Simulation summary

initially unpassivated, dimerized silicon (100) in the buckled p(2×2) structure, after adsorbing 13.5 hydrogen atoms per nm² (1.18 nm² surface cell) was studied in rev-vdW-DF2//r2SCAN+rVV10 (remark: a rebuilt layer, which a real surface needn't reach; r2SCAN+rVV10 missed its lab check on level shifts), where its shift of the vacuum level from the unmodified surface, relative to the potential deep in the slab equals -0.28 eV.
Within r2SCAN ΔSCF on HSE06 geometries, an O atom (bonded to 2 Hf at 1.93 to 1.95 Å with an angle of 118°; 0.4 Å into the orthorhombic HfO2 from the interface) in a stack of orthorhombic HfO2(100) film on an amorphous SiO2 substrate (remark: atoms' shifts narrowly missed their lab check; one small model of the interface) is found to have an O 1s core-level shift relative to the mean binding energy inside orthorhombic HfO2 of -0.71 eV.
gaseous Si(NMe2)(OMe)3 (name: (dimethylamino)trimethoxysilane) was studied in ωB97X-D3(BJ), where its charge on the Si atom from Hirshfeld population analysis (HPA) equals 0.53 e, its net charge on the dimethylamino ligand from Hirshfeld population analysis equals -0.09 e, its algebraically smallest sum of Hirshfeld atomic charges over one CH₃O ligand equals -0.15 e and its highest Hirshfeld charge on a methoxy ligand equals -0.14 e.
Within DFT-LDA, zb-GaN:La with La on 33.3% of cation sites (fully relaxed, single Ga32La16N48 SQS) (remark: not checked against measurements) is found to have a unit-cell parameter a of 4.773 Å.